First-principles data

melt-quenched amorphous InGaZnO4 (quench rate 270 K/ps), Ga atom (bonded to 4 O at 1.81 to 1.90 Å), defect-free quenched configuration #8
functional: HSE06 on r2SCAN geometries
remark: such values missed their lab check; a learned potential made the glass
⁷¹Ga quadrupole coupling constant (C_Q): -12.6 MHz